{"compound": "monoclinic Mg3Ga2Cl8", "space_group": "C2/m, No. 12", "method": "r2SCAN+rVV10", "convex hull distance ΔE_hull [meV per atom]": 84, "cohesive energy (E_coh) [eV/atom]": 3.44, "theoretical density [g/cc]": 2.50}
{"compound": "rhombohedral NiScF6", "space_group": "R-3, No. 148", "method": "r2SCAN+U", "convex hull distance ΔE_hull [meV per atom]": 31, "theoretical density [g/cc]": 3.48}